{"compound": "NbAs", "space_group": "I41md", "system": "free-standing 0.69 nm thick (100) film, 4 atomic layers, with 2.4 O atoms/nm² adsorbed in an ordered layer on the top face, 300 K, current along [001]", "method": "RPBE on rescaled r2SCAN geometries", "remark": "not checked against measurements; a slightly lower magnetic state may exist; for the clean film: a slightly lower magnetic state may exist", "ballistic conductance relative to the clean film along the same crystal direction": 0.625}
{"compound": "In dangling bond (backed by two As and two O) with added OH near the interface of Al2O3 on In-terminated InAs(001)", "system": "1.0 Å deep in InAs, from interface 1 at its cation-terminated top (001) face bordering Al2O3", "method": "HSE06", "remark": "one site in one model; the passivant also bonds to other atoms", "net spin magnetic moment in charge state 0 [Bohr magnetons]": 0.00}
{"compound": "Ta segregated at the Σ5 (310)[001] symmetric tilt grain boundary in fcc Ir", "system": "replacing Ir at the most compressed boundary site, coverage of one solute atom per 0.94 nm²", "method": "r2SCAN", "remark": "this method missed its lab check", "impurity segregation energy with respect to the substitutional position in bulk Ir (negative = attractive) [eV]": -0.35}
{"compound": "tetragonal (P42/nmc) HfO2:Y with Y at a cation-site fraction of 6.25% and compensating V_O at an O-site fraction of 1.56%", "system": "coherent with the (001) plane of the polar phase at 0% biaxial strain, in its own most stable orientation, one SQS supercell (Hf30Y2O63)", "method": "r2SCAN+rVV10", "remark": "the tetragonal cell is distorted, and is tetragonal only on average", "unit-cell volume per cation site [Å³]": 33.55}
{"compound": "formation of [Co(C3H2O4)2(H2O)2]⁻ from [Co(C3H2O4)(H2O)4]⁺ and C3H2O4²⁻ in aqueous solution with release of 2 H2O", "system": "ligand, in any protonation state: malonate", "method": "r2SCAN-D4/SMD//B3LYP-D4 with no outer waters", "remark": "the same calculation in ωB97M-V/SMD missed its lab check; the method's mean absolute error on like measurements is 10.1 log units", "log10 of the association constant at 25 °C": 22.9}
{"compound": "wurtzite GaN", "space_group": "P63mc", "system": "Ge_Ga-Li_Ga complex, energetically preferred configuration in each charge state", "method": "DD-r2SCAN", "remark": "its two charges lie on unlike sites or axes; not checked against measurements", "(0/+) defect level above the top of the valence band [eV]": 0.52, "pressure derivative of the (+1/0) level position above the valence-band maximum [meV/GPa]": -10, "linear pressure coefficient of E_CBM − ε(+1/0) [meV/GPa]": 47}
{"compound": "P21/c-phase ZrO2 with 6.25% of the cation sites taken by V and 3.12% of the anion sites taken by N", "system": "unstressed, disorder represented by a single Zr30V2O62N2 quasirandom cell", "method": "LDA", "direction-averaged clamped-strain static permittivity": 20.4, "smallest principal component of the clamped static dielectric tensor": 17.3, "intermediate principal value of the clamped static dielectric tensor": 21.8, "greatest principal value of the static relative permittivity tensor at zero strain change": 22.1}
{"compound": "O vacancy near the amorphous HfO2/amorphous Al2O3 interface", "system": "layer: amorphous Al2O3, distance from interface 1: 0.9 Å, bonded atoms: 2 Al + 1 Hf", "method": "r2SCAN", "remark": "one site in one model; a metastable level in HSE06; the same calculation in HSE06 missed its lab check", "+1/0 trap level above the valence band edge of amorphous HfO2 [eV]": 2.66}
{"compound": "w-AlN", "system": "Hf_Al-Mg_Al complex, energetically preferred configuration in each charge state", "method": "HSE06", "remark": "not checked against measurements", "minimum eigenvalue of the elastic dipole tensor P(q = +1), electron chemical potential at the VBM (positive for a defect that expands the host) [eV]": 15.6, "elastic dipole tensor, middle principal component, q = +1, EF at VBM, positive if the defect expands the lattice [eV]": 18.2, "highest principal component of the elastic dipole tensor, P_max (charge state +1, Fermi level at the valence band maximum, positive for expansion of the host) [eV]": 18.4}
{"compound": "bare W(100)", "system": "one impact of a neutral 25 eV He atom, incident along the normal, on a line that passes 1.18 Å from W at the top and 1.79 Å from W at the top, slab at 0 K, depths below the host's highest atom, negative above it", "method": "r2SCAN molecular dynamics", "remark": "one trajectory, not a mean", "nearest-neighbor distance of the projectile at t = 12.5 fs [Å]": 1.36, "nearest-neighbor distance of the projectile at t = 15.3 fs [Å]": 1.24, "nearest-neighbor distance of the projectile at t = 30.4 fs [Å]": 1.07, "nearest-neighbor distance of the projectile at t = 46.3 fs [Å]": 1.31, "nearest-neighbor distance of the projectile at t = 87.4 fs [Å]": 1.27, "nearest-neighbor distance of the projectile at t = 140.3 fs [Å]": 1.50}
{"compound": "cubic NZr", "space_group": "Fm-3m", "system": "under uniaxial tension along [111], all other stress components relaxed", "method": "r2SCAN", "remark": "past the first instability in r2SCAN", "separation of the zirconium–nitrogen neighbours most extended by the load at 20% applied tensile strain [Å]": 2.403, "separation of the zirconium–nitrogen neighbours most extended by the load at 22.5% applied tensile strain [Å]": 2.423, "separation of the zirconium–nitrogen neighbours most extended by the load at 25% applied tensile strain [Å]": 2.443, "separation of the zirconium–nitrogen neighbours most extended by the load at 27.5% applied tensile strain [Å]": 2.465, "separation of the zirconium–nitrogen neighbours most extended by the load at 30% applied tensile strain [Å]": 2.487, "separation of the zirconium–nitrogen neighbours most extended by the load at 32.5% applied tensile strain [Å]": 2.509}
{"compound": "zinc-blende GeSi", "space_group": "F-43m", "system": "S_Ge, ordered cell, neutral defect density 1e20 cm⁻³", "method": "r2SCAN + T-matrix and Boltzmann transport", "remark": "this method missed its lab check; rough, as its electronic state depends on the k-points; the real, disordered material conducts heat much less well; rough, as a distortion around the defect is nearly unstable; sensitive to a small gap between the defect's levels", "κ_lat at 300 K with the defects modeled as pure mass disorder [W/m·K]": 96.1, "lattice thermal conductivity κL at 300 K including only the force-constant perturbation of the defect [W/m·K]": 22.4}
{"compound": "a-InZnO (In:Zn = 1:5)", "system": "O atom (bonded to 1 In and 3 Zn; 3.56 Å from the defect) at an O vacancy (charge +2; the missing O was bonded to 3 In and 1 Zn; nearest metals In at 2.3 Å, In at 2.4 Å, In at 2.7 Å, Zn at 2.8 Å and Zn at 3.2 Å)", "method": "r2SCAN", "remark": "such values missed their lab check; a learned potential made the glass; the sign means little, as η is near 1", "C_Q(¹⁷O) [MHz]": -2.45, "electric-field-gradient (EFG) asymmetry η": 0.98}
{"compound": "(2×1) Si(100) with one chlorine atom chemisorbed on each atom of the surface dimers", "system": "etch step (*O)2(*SiCl)SiCl + Cl2(g) → (*O)2SiCl2 + *SiCl2 (Cl2 breaking the Si-Si dimer bond; O inserted in two of its back bonds), cell area 1.18 nm²", "method": "HSE06-D3(BJ)//r2SCAN+rVV10 with a ωB97M-V cluster correction", "remark": "not checked against measurements", "pre-reaction adsorption energy (negative = favorable) [eV]": -0.17, "energy of reaction (infinitely separated reactants to product) [eV]": -3.00}
{"compound": "beta-Ga2O3", "space_group": "C2/m", "system": "C on O's site next to S on O's site, charge +1, spin 1/2, on the O site with 3 Ga at a mean 1.91 Å and the O site with 3 Ga at a mean 1.91 Å, about C1 symmetry, nucleus: C with 1 S at 1.75 Å and 2 Ga at 1.94 to 2.02 Å, part of the defect and with the most spin", "method": "HSE06", "remark": "this charge is never the stable one", "¹³C hyperfine tensor eigenvalue with the smallest absolute value [MHz]": 19.8, "A(¹³C) principal value (second largest in magnitude) [MHz]": 20.8, "principal ¹³C hyperfine coupling constant of largest magnitude [MHz]": 201, "core polarisation term of the ¹³C isotropic HFCC [MHz]": -70.1}
{"compound": "reaction 2 Ti(N(CH3)2)2Cl2(g) + 2 SiH4(g) → TiSi2(s) + TiCl4(g) + 4 CH3NCH2(g) + 6 H2(g)", "method": "ωB97M(2) with measured sublimation enthalpies and rev-vdW-DF2's formation energy of the solid", "remark": "the same calculation in ωB97M-V missed its lab check", "298 K reaction enthalpy [eV]": 4.81}
{"compound": "hydroxyl-terminated monoclinic HfO2(-111) with 2.3 terminal and 2.3 bridged OH per nm²", "system": "band of the bend of OH bonded to two Hf (the 3rd highest in wavenumber of 3 such; one mode per cell) at the reacting site after the step O-H* + HfBr4 → O-HfBr3* + HBr, 1.3 nm² surface cell", "method": "rev-vdW-DF2", "remark": "such values missed their lab check in r2SCAN+rVV10; the product may have lower forms", "harmonic frequency ω [cm-1]": 771}
{"compound": "the reaction MoH2Cp2(g) + NH3(g) → MoN(s) + 25/6 C2H2(g) + 5/3 CH4(g)", "method": "RPBE//rev-vdW-DF2", "remark": "this method missed its lab check, putting depositions too far uphill", "electronic energy of reaction [eV]": 6.14, "reaction Gibbs energy at 200 °C with all gaseous species at partial pressures of 1 bar [eV]": 2.77, "reaction Gibbs energy at 300 °C with all gaseous species at partial pressures of 1 bar [eV]": 2.14, "reaction Gibbs energy at 400 °C with all gaseous species at partial pressures of 1 bar [eV]": 1.50}
{"compound": "AlCl(ad) + H(ad) → Al(ad) + HCl(ad) on Al/Ru-terminated RuAl(110)", "method": "rev-vdW-DF2", "remark": "this method missed its lab check; the path's real top is probably higher; only an estimate, as no saddle converged", "activation energy Ea (reference: reactants adsorbed separately) [eV]": 2.34}
{"compound": "reaction Rh(hfac)(CO)2* → Rh(hfac)(CO)* + CO* on Rh(111) precovered with 4.5 C2H5 per nm²", "system": "1.57 nm² cell, hfac: hexafluoroacetylacetonate", "method": "rev-vdW-DF2", "length of the breaking Rh-C bond in the transition state [Å]": 2.13, "TS imaginary mode frequency with a frozen slab (absolute value) [cm-1]": 88, "net Bader charge on the adsorbate in the activated complex [e]": -0.77, "zero-point energy correction to the forward activation energy [eV]": -0.03}
{"compound": "amorphous InGaZnO4 with 6.9 OH per nm²", "system": "band of the antisymmetric C-H stretch of CH3 bonded to C (4 modes per cell) at the reacting site before the step O-SiH2(NEt2)* + H2O → O-SiH2(OH)* + HNEt2 (earlier: SiH2(NEt2)2 binds at O-H and loses NEt2 as HNEt2), 1.2 nm² cell", "method": "r2SCAN+rVV10", "remark": "one small patch, and a learned potential made the glass", "average bond length for the stretching mode [Å]": 1.093, "longitudinal Cartesian force constant between the bonded atoms [eV/Å²]": 29.8}
{"compound": "amorphous SiO2 on an amorphous InGaZnO4 substrate", "system": "O atom (bonded to 1 H at 0.97 Å, 1 Ga at 1.86 Å and 1 In at 2.35 Å; bonded to the added H; 6.3 Å into the amorphous InGaZnO4 from the interface) at C on O's site with added H (charge +5; 5.2 Å into the amorphous InGaZnO4 from the interface) in a stack", "method": "HSE06", "remark": "one small model of the interface; includes a wider rearrangement of the stack; an unsure alignment; atoms move off their sites", "ground-state IAO charge of O [e]": -0.76}
{"compound": "germanium-doped wurtzite Zn0.67Mg0.33O (4.17% of the cation sites) with 4.17% compensating cation vacancies", "system": "unstressed, disorder represented by a single Zn28Mg16Ge2O48 quasirandom cell", "method": "r2SCAN+rVV10", "effective coordination number around Zn": 3.9, "average bond length of Zn [Å]": 1.968, "effective coordination number around Mg": 4.0, "average bond length of Mg [Å]": 1.962, "effective coordination number around Ge": 3.9, "average bond length of Ge [Å]": 1.772}
{"compound": "cubic Al3Sc", "space_group": "Pm-3m", "system": "random substitution of aluminum by copper, c = 2.9/100 per lattice site, or 4% relative to Al sites only, static ions, directional average", "method": "r2SCAN + Kubo-Greenwood on PBEsol geometries", "residual resistivity ρ0 [μΩ-cm]": 10.1, "ρ_res/c (c = defect concentration) [μΩ cm per % of sites]": 3.5}
{"compound": "gaseous CH2SiH3", "system": "name: silylmethyl radical", "method": "binary-encounter-Bethe (BEB) theory on G0W0 levels//ωB97X-D3(BJ)", "remark": "not checked against measurements", "total EI cross section (70 eV) [Å²]": 7.42, "total EI cross section (100 eV) [Å²]": 6.98, "total EI cross section (200 eV) [Å²]": 5.26, "total EI cross section (500 eV) [Å²]": 2.96, "total EI cross section (1000 eV) [Å²]": 1.76}
{"compound": "cubic C", "space_group": "Fd-3m", "system": "silicon on the carbon site at the undissociated 60° dislocation, Burgers vector 1/2⟨110⟩, line along ⟨110⟩, glide plane (111), core structure: glide set, with a 5/7 ring and its core atoms paired along the line, one defect per 10.1 Å of line", "method": "HSE06 on r2SCAN geometries", "remark": "not checked against measurements", "ground-state charge of the core-segregated defect with EF at the middle of the band gap [e]": 0.00, "most stable charge state in the bulk with the Fermi level at mid-gap [e]": 0.00, "Fermi level above the bulk VBM at which the defect at the core changes between charge states 0 and -1 [eV]": 3.60}
{"compound": "C-type O3Sc2", "system": "Mg_Sc-V_Sc complex, in the lowest-energy configuration along its migration path", "method": "r2SCAN", "remark": "the pair may not be bound; a rival form or path lies close; not checked against measurements", "minimum eigenvalue of the elastic dipole tensor P(q = -4), electron chemical potential at the VBM (positive for a defect that expands the host) [eV]": 9.4, "elastic dipole tensor, middle principal component, q = -4, EF at VBM, positive if the defect expands the lattice [eV]": 10.6, "highest principal component of the elastic dipole tensor, P_max (charge state -4, Fermi level at the valence band maximum, positive for expansion of the host) [eV]": 17.9}
{"compound": "α-cristobalite SiO2(101) with 4.9 single silanols per nm²", "system": "reaction O-Al(NMe2)2* + NH3 → O-Al(NH2)(NMe2)* + HNMe2 (co-reactant's ligand exchange; following O-H* + Al(NMe2)3 → O-Al(NMe2)2* + HNMe2; the grafted Al is bonded to one O and one OH of the surface), 1.63 nm² cell", "method": "rev-vdW-DF2//r2SCAN+rVV10", "remark": "not checked against measurements; includes a rearrangement of the surface", "adsorption energy prior to reaction (negative values indicate binding) [eV]": -0.85}
{"compound": "(-111) facet of monoclinic ZrO2 hydroxylated to 4.5 bridging OH sites per nm²", "system": "band of the antisymmetric Si-C stretch of CH3 bonded to Si (mixed with the rock of CH3 bonded to Si; 2 modes per cell) at the reacting site after the step O-H* + SiMe3(NMe2) → O-SiMe3* + HNMe2, 1.3 nm² surface cell", "method": "r2SCAN+rVV10", "remark": "the product may have lower forms", "average bond length for the stretching mode [Å]": 1.867, "longitudinal Cartesian force constant between the bonded atoms [eV/Å²]": 14.6, "participation of the named motion in the band [%]": 53}
{"compound": "aqueous cleavage of the Si-O bond of Si(OH)3-OC(O)CH3 (a cluster model of deposited SiO2) by HF with H3O⁺", "system": "associative route in 1 M pre-associated etchant with 3 extra explicit solvent waters", "method": "r2SCAN-D4/SMD//B3LYP-D4", "remark": "this method missed its lab check", "Gibbs free energy barrier at 25 °C (largest rise from the reactants or any preceding minimum) [kJ/mol]": 44.0, "common logarithm of the transition-state theory (TST) rate per bond per second with 1 molar pre-associated etchant at 25 °C": 5.1}
{"compound": "a single Pt adatom on Cu(110) under 3% of biaxial compression", "method": "r2SCAN+rVV10", "remark": "the adatom is metastable, as it's lower once it enters or rearranges the surface", "energy change on exchange with a top-layer atom [eV]": -0.251}
{"compound": "silicon-doped GaAlAs2 (P-4m2) containing 6.8×10²⁰ cm⁻³ of substitutional Si_As (3.12% of that sublattice)", "system": "ordered alloy, periodically repeated neutral dopants, lattice constants fixed at the undoped r2SCAN values, no SOC", "method": "TASK on r2SCAN geometries", "remark": "not checked against measurements", "valence band maximum relative to the Fermi level [eV]": 0.176, "Fermi level position below the conduction band minimum [eV]": 2.100}